First-principles data

| formula | space group | theory | plasma frequency [eV] | rms Fermi velocity [×10⁵ m/s] | resistivity times mean free path [×10⁻¹⁶ Ω m²] | lowest plasma frequency [eV] | highest plasma frequency [eV] | resistivity times mean free path along best axis [×10⁻¹⁶ Ω m²] |
|---|---|---|---|---|---|---|---|---|
| Cu3Pd13S7 | R3m, no. 160 | r²SCAN | 2.15 | 3.61 | 38.9 | 2.11 | 2.23 | 36.0 |